Computed values

We ran r2SCAN on Y3As2P (space group P-3m1) and found that its ρλ along the worst axis is 101 ×10⁻¹⁶ Ω m².